Calculated properties

MACE-MPA-0+D3(BJ) (machine-learned potential) gives ordered InP<sub>0.75</sub>As<sub>0.25</sub> [Amm2, orthorhombic] a heat of formation of -0.18 eV atom⁻¹.
DFT-LDA predicts that HfO2 [C2/m] (remark: doubtful: it includes the strain energy of another functional's geometry) has a heat of formation of -3.77 eV atom⁻¹. Experiment gives HfO2 (phase not stated) a formation enthalpy of -1120 kJ/mol (298 K).
GGA-PBEsol gives SnSe<sub>2</sub>O<sub>6</sub> [Pa-3, cubic] a heat of formation of -1.09 eV atom⁻¹.
MACE-MPA-0 (machine-learned potential) predicts that PbB<sub>2</sub>SnO<sub>6</sub> [R-3, rhombohedral] has a heat of formation of -2.14 eV atom⁻¹.